## beta-Si3N4 (P63/m), interstitial O, charge +1, spin 1/2, about C1 symmetry, nucleus: N with 3 Si at 1.75 Å, 2.72 Å from the atom with the most spin
HSE results
isotropic ¹⁴N hyperfine coupling a: 6.83 MHz
axial ¹⁴N hyperfine coupling b (A∥ = a + 2b): 3.69 MHz
quadrupole coupling eQVzz/h of ¹⁴N: -1.83 MHz
field-gradient asymmetry η: 0.10
net spin on the atom (in its Voronoi cell): 0.063 electrons
net s spin on the atom (in its PAW sphere): 0.003 electrons